* Ge1 Ru2 (space group P63/mmc, hexagonal): PET-OMat-S (machine-learned potential) lowest ω_opt(Γ) (< 0 if imaginary) -104.8 cm⁻¹
* ordered Si0.3Ge0.7 (space group I-4m2, tetragonal): DFT (PBEsol) (remark: doubtful: the gap is so narrow that the bands may be inverted) harmonic average of the effective mass of holes over crystal directions 0.110 mₑ